{"formula": "ferroelectric orthorhombic ZrO2", "case": "Pt_Zr defect", "xc": "HSE06", "remark": "spin-orbit coupling matters here, and is left out; less sure for a partly filled d or f shell; the host's gap may be too narrow", "donor level (+1/0) above E_v [eV]": 1.11, "donor level (+1/0) below E_c [eV]": 4.41, "transition level (0/−2) above E_v [eV]": 2.91, "transition level (0/−2) below E_c [eV]": 2.61, "transition level (−2/−4) above E_v [eV]": 4.03, "transition level (−2/−4) below E_c [eV]": 1.50}
{"formula": "HfSiO4", "sg": "#141", "case": "Va_Si defect, overall spin moment 1 μB when the defect charge is -1, 2 μB when it is -2, metastable arrangement when it is -2", "xc": "HISS", "remark": "one charge is never the lowest (negative U); this method missed its lab check", "double acceptor level (−1/−2) above E_v [eV]": 6.88, "double acceptor level (−1/−2) below E_c [eV]": 1.33}
{"formula": "free-standing 1T-SnSe2 monolayer with P at the Se site", "xc": "HSE06", "remark": "the same atoms are lower as another defect; one charge is never the lowest in HSE06 (negative U); such values missed their lab check", "donor level (+1/0) above E_v [eV]": 1.08, "donor level (+1/0) below E_c [eV]": 0.44, "ε(+1/0) vs. vacuum [eV]": -5.50}
{"formula": "c-BN", "case": "nearest-neighbor C_N–Va_N pair, ground-state configuration in each charge state", "xc": "HSE06", "remark": "not checked against measurements", "donor level (+1/0) above E_v [eV]": 1.34, "pressure coefficient of ε(+1/0) − E_V [meV/GPa]": -18, "pressure derivative of the (+1/0) level depth below the conduction-band minimum [meV/GPa]": 21}
{"formula": "θ-Al2O3", "sg": "C2/m", "case": "N on O's site next to a vacancy of Al, in its lowest form at each charge", "xc": "DD-r²SCAN", "remark": "not checked against measurements", "transition level (0/−2) above E_v [eV]": 3.63, "pressure coefficient of ε(0/-2) − E_V [meV/GPa]": -10, "pressure derivative of the (0/-2) level depth below the conduction-band minimum [meV/GPa]": 55}
{"formula": "α-quartz SiO2", "sg": "P3221", "case": "interstitial H next to interstitial O, net spin 0 μB at charge +1 and 1 μB at charge 0, in a metastable form at charge 0", "xc": "DD-r²SCAN", "donor level (+1/0) above E_v [eV]": 3.63, "donor level (+1/0) below E_c [eV]": 6.95}
{"formula": "rhombohedral Bi2Te3", "sg": "#166", "case": "Cr_i defect", "xc": "DD-RSH-CAM", "remark": "a lower state may be missing; spin-orbit coupling matters here, and is left out; less sure for a partly filled d or f shell; this method missed its lab check", "double donor level (+2/+1) above E_v [eV]": 0.52, "double donor level (+2/+1) below E_c [eV]": 0.18}
{"formula": "Pt_S defect in a free-standing 2H-MoS2 monolayer", "xc": "dielectric-dependent range-separated hybrid r²SCAN", "remark": "a charge is only barely stable; such values missed their lab check", "donor level (+1/0) above E_v [eV]": 0.08, "donor level (+1/0) below E_c [eV]": 2.68, "ε(+1/0) vs. vacuum [eV]": -6.58}
{"formula": "monoclinic HfO2", "case": "Sr_Hf defect, total spin moment of 1 μB in the -1 charge state and 0 μB in the -2 charge state", "xc": "DD-r²SCAN", "remark": "one charge is never the lowest (negative U)", "double acceptor level (−1/−2) above E_v [eV]": 1.56, "double acceptor level (−1/−2) below E_c [eV]": 5.02}
{"formula": "N on O's site in amorphous In-Ga-Zn oxide (In:Ga:Zn = 3:1:1)", "case": "at an O site originally bonded to Ga at 1.87 Å, In at 2.18 Å, In at 2.25 Å, In at 2.30 Å", "xc": "HSE06", "remark": "a learned potential made the glass; not checked against measurements, and a related check on crystals missed; one site in one model", "transition level (+1/−1) above E_v [eV]": 1.26}
{"formula": "ferroelectric LiNbO3", "case": "Cr_Nb defect", "xc": "HSE06", "remark": "less sure for a partly filled d or f shell; a charge may not be stable; the host's gap is unsure; this method missed its lab check", "donor level (+1/0) above E_v [eV]": 1.87, "donor level (+1/0) below E_c [eV]": 3.36, "acceptor level (0/−1) above E_v [eV]": 2.07, "acceptor level (0/−1) below E_c [eV]": 3.16, "double acceptor level (−1/−2) above E_v [eV]": 2.27, "double acceptor level (−1/−2) below E_c [eV]": 2.96}
{"formula": "wurtzite ZnO", "sg": "P63mc", "case": "Cu on Zn's site next to Li on Zn's site, in its lowest form at each charge", "xc": "HSE06", "remark": "not checked against measurements", "acceptor level (0/−1) above E_v [eV]": 0.70, "pressure coefficient of ε(0/-1) − E_V [meV/GPa]": -1, "pressure derivative of the (0/-1) level depth below the conduction-band minimum [meV/GPa]": 17}
{"formula": "wurtzite AlN", "sg": "#186", "case": "nearest-neighbor Si_Al–Va_N pair, ground-state configuration in each charge state", "xc": "r²SCAN", "remark": "its two charges lie on unlike sites or axes; not checked against measurements", "donor level (+1/0) above E_v [eV]": 3.26, "pressure coefficient of ε(+1/0) − E_V [meV/GPa]": 1, "pressure derivative of the (+1/0) level depth below the conduction-band minimum [meV/GPa]": 41}
{"formula": "3C-SiC", "sg": "F-43m", "case": "Zr on C's site", "xc": "HSE06", "remark": "less sure for a partly filled d or f shell; a charge may not be stable", "transition level (+4/+3) above E_v [eV]": 0.11, "transition level (+4/+3) below E_c [eV]": 2.12, "double donor level (+2/+1) above E_v [eV]": 1.44, "double donor level (+2/+1) below E_c [eV]": 0.79, "donor level (+1/0) above E_v [eV]": 1.53, "donor level (+1/0) below E_c [eV]": 0.69}
{"formula": "B-Ta2O5", "sg": "#15", "case": "Al_i defect", "xc": "HSE06", "remark": "a lower state may be missing; the host's gap is unsure; this method missed its lab check", "triple donor level (+3/+2) above E_v [eV]": 4.26, "triple donor level (+3/+2) below E_c [eV]": 0.50}
{"formula": "added Mo atom in hydrogenated amorphous silicon carbide with 42% H (SiC:H)", "case": "average of the lowest-energy sites of the cells", "xc": "PBEsol on r²SCAN geometries", "remark": "not checked against measurements; the glass is a bond-switching model; this method may prefer other sites; inside a band", "double donor level (+2/+1) above E_v [eV]": -0.13}